* single adsorbed copper atom on (111)-oriented gold strained 1.5% in biaxial tension: r2SCAN+rVV10 minimum adatom–Au distance in the ground-state adsorption geometry 2.48 Å, height above the topmost atom of the clean surface at the most stable adsorption site 1.70 Å, Bader charge at the most stable site 0.30 e, adatom spin moment magnitude (Hirshfeld) at the preferred adsorption site 0.00 Bohr magnetons, E(hcp) − E(fcc) 0.036 eV